Computed values

Au2Co2CuSb (space group P-6m2, hexagonal) was studied in LDA, where its magnetic moment equals 0.29 μB/atom.
Ni4CoCu3O8 (space group R-3m) was studied in BEEF-vdW (remark: doubtful), where its magnetic moment equals 0.14 μB/atom.
Within HSE, Co4Cu3Ru (space group Cm, monoclinic) is found to have a magnetic moment of 1.11 μB/atom.
Within AM05, Co4MnPb2Ti (space group P4/nmm, tetragonal) (fixed TiMnCo4Sn2 cell) is found to have a magnetic moment of 0.87 μB/atom.
Cu2Ni7 (space group P-31m, trigonal) was studied in HSE (remark: doubtful: the cell isn't fully relaxed), where its magnetic moment equals 0.68 μB/atom.
Within r²SCAN, AuO2Sm (space group R-3m, rhombohedral) is found to have a magnetic moment of 1.25 μB/atom.
Within GGA-PBEsol, CrPtTi2 (space group Ama2, orthorhombic) (remark: not the ground state) is found to have a magnetic moment of 0.20 μB/atom.
Within HSE, Mn2Co4AlSn (space group R-3m) is found to have a magnetic moment of 1.83 μB/atom.
Within optPBE-vdW, SrCoPdO6 (space group P-31m) (+2% uniaxial strain along [0001], other dimensions held) (remark: doubtful: a missing or small moment may come from starting with too little spin, or none) is found to have a magnetic moment of 0.22 μB/atom.
CoGe2Pd3 (space group P3m1, trigonal) was studied in r²SCAN, where its magnetic moment equals 0.21 μB/atom.
Br2Ce2Ge (space group P-3m1, trigonal) was studied in MS0, where its magnetic moment equals 0.40 μB/atom.
Within r²SCAN, YNi2TaO6 (space group R3) is found to have a magnetic moment of 0.00 μB/atom.